Pt$_{3}$W [No. 139] by DFT-LDA -> electronic density of states near the Fermi level (within about 0.2 eV) 0.675 states/eV per atom, mean carrier speed at the Fermi energy 4.334 10⁵ m/s
Ga$_{2}$Ge [No. 12] by LDA (VWN) (remark: doubtful: the cells may differ in a second way, such as a distortion that only some of them made, so their differences needn't come from the stated change) -> electronic density of states near the Fermi level (within about 0.2 eV) 0.417 states/eV per atom, mean carrier speed at the Fermi energy 11.79 10⁵ m/s
NiK$_{2}$Sr$_{2}$O$_{2}$Te$_{2}$ [No. 139] by r2SCAN+rVV10 (remark: not the ground state) -> electronic density of states near the Fermi level (within about 0.2 eV) 0.062 states/eV per atom, spin polarization around the Fermi energy -56.87 %, maximum local spin moment 1.648 Bohr magnetons
CoNiCu [Imm2] by DFT-LDA -> electronic density of states near the Fermi level (within about 0.2 eV) 1.257 states/eV per atom, mean carrier speed at the Fermi energy 2.225 10⁵ m/s, spin polarization around the Fermi energy -73.81 %, maximum local spin moment 1.595 Bohr magnetons
Cu$_{5}$Co [No. 65] by HSE -> electronic density of states near the Fermi level (within about 0.2 eV) 0.250 states/eV per atom, spin polarization around the Fermi energy -7.84 %, maximum local spin moment 2.000 Bohr magnetons
gamma-TiAl [P4/mmm] by GGA-PBEsol -> electronic density of states near the Fermi level (within about 0.2 eV) 0.929 states/eV per atom, mean carrier speed at the Fermi energy 3.606 10⁵ m/s
Cu$_{2}$AgSbTe$_{4}$ [No. 121], -0.75% biaxial strain parallel to (110) by GGA-PBEsol -> electronic density of states near the Fermi level (within about 0.2 eV) 0.266 states/eV per atom, strain energy 0.800 meV/atom, mean in-plane stress (negative in compression) -0.616 GPa
Ga$_{2}$InCo$_{4}$Mn [No. 47] by AM05 -> electronic density of states near the Fermi level (within about 0.2 eV) 0.640 states/eV per atom, spin polarization around the Fermi energy 41.72 %, maximum local spin moment 2.817 Bohr magnetons
Zn$_{2}$GaZr [No. 139] by DFT-LDA -> electronic density of states near the Fermi level (within about 0.2 eV) 0.511 states/eV per atom, mean carrier speed at the Fermi energy 5.754 10⁵ m/s
ordered Cd$_{0.75}$Hg$_{0.25}$Pt [No. 139] by r²SCAN -> electronic density of states near the Fermi level (within about 0.2 eV) 0.249 states/eV per atom
AgAuCa$_{2}$ [No. 225] by DFT-LDA -> electronic density of states near the Fermi level (within about 0.2 eV) 0.715 states/eV per atom, mean carrier speed at the Fermi energy 6.233 10⁵ m/s
In$_{2}$Ir$_{2}$La [No. 139] by DFT-LDA -> electronic density of states near the Fermi level (within about 0.2 eV) 0.532 states/eV per atom
AlCd$_{2}$Ca$_{3}$ [No. 123] by HSE -> electronic density of states near the Fermi level (within about 0.2 eV) 0.477 states/eV per atom
Ni$_{2}$RuW [No. 139] by DFT-LDA -> electronic density of states near the Fermi level (within about 0.2 eV) 1.029 states/eV per atom, mean carrier speed at the Fermi energy 2.581 10⁵ m/s
MgSnSe2 [R-3m], at 2 GPa by GGA-PBEsol -> electronic density of states near the Fermi level (within about 0.2 eV) 0.035 states/eV per atom
Pb$_{2}$Ge$_{3}$C [No. 8], at p = 6 GPa by r2SCAN+rVV10+SOC -> electronic density of states near the Fermi level (within about 0.2 eV) 0.081 states/eV per atom
Al$_{2}$CoTi [No. 123] by TM -> electronic density of states near the Fermi level (within about 0.2 eV) 0.734 states/eV per atom, mean carrier speed at the Fermi energy 3.137 10⁵ m/s
Zr$_{3}$TaCN$_{3}$ [No. 25] by HSE (remark: doubtful: the k-mesh, or the interpolation on it, may be too coarse) -> electronic density of states near the Fermi level (within about 0.2 eV) 0.250 states/eV per atom
TaFeF$_{6}$ [No. 225] by vdW-DF-cx -> electronic density of states near the Fermi level (within about 0.2 eV) 0.607 states/eV per atom, spin polarization around the Fermi energy -100 %, maximum local spin moment 3.436 Bohr magnetons
In$_{3}$BAsSb$_{3}$ [No. 160] by r2SCAN+SOC -> electronic density of states near the Fermi level (within about 0.2 eV) 0.067 states/eV per atom
Ru$_{3}$Nb$_{5}$ [No. 123] by GGA-PBEsol -> electronic density of states near the Fermi level (within about 0.2 eV) 1.176 states/eV per atom
AuLuGe [No. 186], uniaxial [1$\bar{1}$00] strain of -1% by optB88-vdW -> electronic density of states near the Fermi level (within about 0.2 eV) 0.189 states/eV per atom
InAg$_{2}$PdCo [No. 156], +1.6% biaxial strain parallel to (0001) by LDA (VWN) -> electronic density of states near the Fermi level (within about 0.2 eV) 1.363 states/eV per atom, spin polarization around the Fermi energy -73.02 %, maximum local spin moment 1.800 Bohr magnetons
Nb$_{2}$Ta$_{3}$CN$_{4}$ [No. 187] by PBEsol+SOC -> electronic density of states near the Fermi level (within about 0.2 eV) 0.320 states/eV per atom
Cu3Au-type InNi$_{3}$, uniaxial [001] strain of +1.2% by AM05 -> electronic density of states near the Fermi level (within about 0.2 eV) 1.082 states/eV per atom, mean carrier speed at the Fermi energy 2.237 10⁵ m/s, spin polarization around the Fermi energy -47.27 %, maximum local spin moment 0.253 Bohr magnetons
TiAu4Zn3 [P4/mmm] by HSE -> electronic density of states near the Fermi level (within about 0.2 eV) 0.385 states/eV per atom
Heusler Co2MnGa [Fm-3m], +0.8% uniaxial strain along [110] by r²SCAN -> electronic density of states near the Fermi level (within about 0.2 eV) 0.683 states/eV per atom, mean carrier speed at the Fermi energy 2.277 10⁵ m/s, spin polarization around the Fermi energy 13.86 %, maximum local spin moment 3.014 Bohr magnetons, strain energy 0.677 meV/atom, stress along the uniaxial loading direction (positive for tension) 2.128 GPa [measured: unstrained Co2MnGa (L21, Fm-3m): ordered moment 3 μB (for Mn)]
CuAg$_{3}$ [No. 194], lattice fixed to that of Pt$_{3}$Cu by HSEsol+SOC -> electronic density of states near the Fermi level (within about 0.2 eV) 0.265 states/eV per atom
FeSi2 [P4/mmm], -1.6% biaxial strain in the (001) plane by r²SCAN -> electronic density of states near the Fermi level (within about 0.2 eV) 0.357 states/eV per atom, mean carrier speed at the Fermi energy 2.777 10⁵ m/s, strain energy 8.370 meV/atom, mean in-plane stress (negative in compression) -7.101 GPa
Al$_{4}$NbTi [No. 216], lattice fixed to that of LuNbAl$_{4}$ by PBEsol+SOC -> electronic density of states near the Fermi level (within about 0.2 eV) 0.538 states/eV per atom
SrPdCd4 [F-43m] by r²SCAN -> electronic density of states near the Fermi level (within about 0.2 eV) 0.095 states/eV per atom
InHf$_{4}$C$_{2}$Se [No. 187] by HSE -> electronic density of states near the Fermi level (within about 0.2 eV) 0.135 states/eV per atom